| Crystal | Space group | System | Functional | Remark | Result |
|---|---|---|---|---|---|
| hexagonal Co₃Si | P6₃/mmc | As-for-Si substitution, 1 in 6 | r2SCAN-L | doubtful: the cells may be in different spin or electronic states, so their differences needn't come from the stated change | substitution energy 1.2 eV |
| orthorhombic BaCu₃O₄ | Cmmm | - | BEEF-vdW | doubtful: the moment doesn't fit the electron count, so bands are partly filled on this k-mesh | max. atomic spin moment ms 0.323 μ_B |
| orthorhombic TiCuAl | Amm2 | - | LDA | - | D(E) averaged from about 0.4 eV below to about 0.4 eV above EF 0.928 states/eV per atom; degree of spin polarisation around EF -1.74 %; max. atomic spin moment ms 0.910 μ_B |
| monoclinic Sr₄Pb₄SiGe₃ | Pm | - | HSE | doubtful: it includes the strain energy of another functional's geometry | enthalpy of mixing ΔH_mix from the Pnma end members SrPbSi and SrPbGe 0.197 meV/atom |
| Hf4Bi2AsP | P-3m1 | neutral Hf interstitial, 32-atom cell, from the pure elements | MACE-MPA-0 (machine-learned potential) | - | ΔEf 3.6 eV |
| monoclinic Ta₂Ti₃NbW₈Cr₂ | Pm | - | PET-OMat-S (machine-learned potential) | - | transverse sound velocity vt of the polycrystalline aggregate 2.055 km s⁻¹; elastic-constant Debye temperature TD 273.9 K |
| tetragonal CdHg₂SeTe₂ | I4̄m2 | neutral Te monovacancy, 30-atom cell, from the pure elements | HSE | doubtful: it includes the strain energy of another functional's geometry | ΔEf 1.9 eV |
| orthorhombic zinc oxide (ZnO) | Pnma | (100) facet, 8.5 Å film | r²SCAN | - | surface energy per unit area 0.8 J/m2 |